With r²SCAN, we obtain for the (100) surface of YScZnGa (space group F-43m) (ending in YSc over ZnGa) a work function of 3.28 eV.

Calculations on the (1 0 0) face of Pd₅Ti₃ (space group P4/mmm) (top layer TiPd₃, then Ti₂Pd₂) with r²SCAN yield a work function of 4.18 eV.

Calculations on the (0 0 1) face of Pd₃Te₄ (space group C2/m) (top layer Pd, then Te) with r²SCAN yield a work function of 4.65 eV.

With r²SCAN, we obtain for the (0 1 0) face of ZnPtSc (space group Cmcm) (top layer 2 Zn, then Pt) a work function of 4.13 eV.